nickel [Fm-3m], freestanding (100) thin film (t = 2.94 nm), 17 atomic layers thick, [011] transport at 300 K, states projected onto atom-centered spheres
functional: PBEsol
fraction of the ballistic conductance carried by surface states (more than 75% of their weight within 5 Å of the surface): 1 %